At the r²SCAN level, ErBi2O4Cl (P4/mmm, No. 123) (temperature: 600 K) shows a phonon frequency below which 50% of the heat is carried of 61 cm⁻¹ and a phonon frequency below which 90% of the heat is carried of 335 cm⁻¹. According to r²SCAN+rVV10, TbCsS<sub>2</sub> (R-3m, No. 166) (for T = 600 K) has a phonon frequency below which 50% of the heat is carried of 48 cm⁻¹ and a phonon frequency below which 90% of the heat is carried of 109 cm⁻¹. According to r²SCAN+U, Sr2Fe2O5 (Ima2) (at 300 K) has a phonon frequency below which 50% of the heat is carried of 51 cm⁻¹ and a phonon frequency below which 90% of the heat is carried of 341 cm⁻¹. At the r²SCAN level, orthorhombic NbCaO<sub>3</sub> (for T = 300 K) shows a phonon frequency below which 50% of the heat is carried of 87 cm⁻¹ and a phonon frequency below which 90% of the heat is carried of 257 cm⁻¹. According to r²SCAN+U, VCoO<sub>4</sub> (C2/m, No. 12) (for T = 300 K) has a phonon frequency below which 50% of the heat is carried of 94 cm⁻¹ and a phonon frequency below which 90% of the heat is carried of 273 cm⁻¹. According to r²SCAN+rVV10, Cd<sub>4</sub>TeSe<sub>3</sub> (P-43m, No. 215) (for T = 300 K) has a phonon frequency below which 50% of the heat is carried of 24 cm⁻¹ and a phonon frequency below which 90% of the heat is carried of 70 cm⁻¹. At the r²SCAN+rVV10 level, ZnBa<sub>2</sub>As<sub>2</sub> (Ibam, No. 72) (for T = 600 K) shows a phonon frequency below which 50% of the heat is carried of 34 cm⁻¹ and a phonon frequency below which 90% of the heat is carried of 92 cm⁻¹. According to r²SCAN+U, PtNiO<sub>4</sub> (Cmmm, No. 65) (for T = 300 K) has a phonon frequency below which 50% of the heat is carried of 105 cm⁻¹ and a phonon frequency below which 90% of the heat is carried of 206 cm⁻¹. At the r²SCAN+rVV10 level, GeAsP (C2, No. 5) (for T = 600 K) shows a phonon frequency below which 50% of the heat is carried of 38 cm⁻¹ and a phonon frequency below which 90% of the heat is carried of 82 cm⁻¹. According to r²SCAN, half-Heusler BiNiDy (for T = 600 K) has a phonon frequency below which 50% of the heat is carried of 67 cm⁻¹ and a phonon frequency below which 90% of the heat is carried of 117 cm⁻¹. At the r²SCAN level, Ca<sub>3</sub>BO<sub>3</sub>P (P6<sub>3</sub>/mmc, No. 194) (for T = 300 K) shows a phonon frequency below which 50% of the heat is carried of 81 cm⁻¹ and a phonon frequency below which 90% of the heat is carried of 219 cm⁻¹. According to r²SCAN+rVV10, SnSrOTe (Pnma, No. 62) (for T = 600 K) has a phonon frequency below which 50% of the heat is carried of 30 cm⁻¹ and a phonon frequency below which 90% of the heat is carried of 122 cm⁻¹. At the r²SCAN+rVV10 level, Ga<sub>2</sub>MgS<sub>4</sub> (R-3m, No. 166) (for T = 300 K) shows a phonon frequency below which 50% of the heat is carried of 77 cm⁻¹ and a phonon frequency below which 90% of the heat is carried of 130 cm⁻¹. At the r²SCAN level, Y3O3S (R-3) (at 600 K) shows a phonon frequency below which 50% of the heat is carried of 72 cm⁻¹ and a phonon frequency below which 90% of the heat is carried of 163 cm⁻¹. According to r²SCAN+rVV10, CsAgO (I4/mmm) (at 300 K) has a phonon frequency below which 50% of the heat is carried of 29 cm⁻¹ and a phonon frequency below which 90% of the heat is carried of 65 cm⁻¹. According to r²SCAN+rVV10, InYSe<sub>3</sub> (P3m1, No. 156) (for T = 300 K) has a phonon frequency below which 50% of the heat is carried of 44 cm⁻¹ and a phonon frequency below which 90% of the heat is carried of 77 cm⁻¹.